## a-GeSe₂, one H2O molecule, at one supercell's bottleneck, with a closest H–Se contact of 2.38 Å and its centre 2.47 Å from the nearest atom of the empty host
rev-vdW-DF2 on r²SCAN+rVV10 geometries results
remark: not checked against measurements; a learned potential made the glass; bonds of the glass change; a lower path may be missing; the top is approximate, as no saddle converged
overall permeation barrier along the optimal minimum-energy path (MEP) through the glass, referenced to the isolated gas species: 0.05 eV
percolation barrier for diffusion through the glass, measured from the deepest site: 0.52 eV